With HSE06 on r2SCAN+rVV10 geometries, we obtain for Al-doped wurtzite Ga0.75Sc0.25N with Al on 16.7% of cation sites (zero stress, single Ga28Sc12Al8N48 SQS, homogeneous polarization switching via the nonpolar h-BN-like phase) (remark: not checked against measurements) a barrier height for polarization switching of 243.5 meV per formula unit. Calculations on O-substituted wurtzite Al0.67Sc0.33N (anion-site fraction 12.5%) with compensating cation vacancies (cation-site fraction 4.17%) (zero stress, single Al30Sc16N42O6 SQS, lowest-energy unconstrained switching path found, 48 f.u. reversed) with DFT (r2SCAN) (remark: not checked against measurements) yield a barrier height for polarization switching of 64.7 meV per formula unit.